We ran DFT (PBE) on the PtNiGe2(010) surface [P2_1/m, #11] (5.4 Å thick film) and found that its DOS within ~0.2 eV of EF is 0.526 states/eV per atom.